Computed values

According to r2SCAN, the (100) surface of UBC (Cmcm) (5.4 Å film) has a surface energy of 2.88 J/m².

According to r2SCAN, CrPt5(1 1 0) (P4/mmm) (7.7-Å-thick slab) (remark: doubtful) has a surface energy of 2.00 J/m².

At the GAM level, ScNiAl2(0 0 1) (Cmcm) (6.6-Å-thick slab) (remark: doubtful: it includes the strain energy of another functional's geometry) shows a surface energy of 2.52 J/m².

At the MACE-MPA-0 (machine-learned potential) level, the (001) surface of GeSiO4 (P-421m) (16.8 Å film) shows a surface energy of 2.42 J/m².